| compound | space group | system | theory | remark | result |
|---|---|---|---|---|---|
| YbMg2Sb2 | P-3m1 | (0001) surface, 22.2 Å film | PBEsol | 4f levels left out | ionization energy 3.80 eV |
| InGaNSb | P3m1 | - | PBEsol | - | lowest optical phonon at the zone centre (negative if imaginary) 52.35 cm⁻¹ |